Simulation summary

LAK on r²SCAN geometries predicts that an In atom (bonded to 5 O; to 6 O without the defect; 2.24 Å from the defect) at an O vacancy (charge +2; the missing O was bonded to 1 In, 2 Ga and 1 Zn; nearest metals In at 2.2 Å, Zn at 2.4 Å, Ga at 2.5 Å, Ga at 2.8 Å and In at 3.1 Å) in amorphous InGaZnO4 cooled from the melt at 3 K/ps (remark: such values missed their lab check, which had only other elements; a learned potential made the glass) has a quadrupole coupling C_Q of ¹¹⁵In of -195 MHz.